Calculated properties

[N12] PdRhSe3(10-10) (R-3, No. 148), film thickness 7.3 Å: computed E_g = 0.00 eV
[PBEsol] NiB (Cmcm): computed E_g = 0.00 eV; vs experimental value: band gap = 0 eV (metallic, no gap)
[HSE06] Cl6Cs2CuMn(100) (I4/mmm, No. 139), film thickness 14.4 Å: computed E_g = 0.00 eV
[r²SCAN] Al5Co2Ni2Rh(101) (P4/mmm, No. 123), film thickness 11.2 Å: computed E_g = 0.00 eV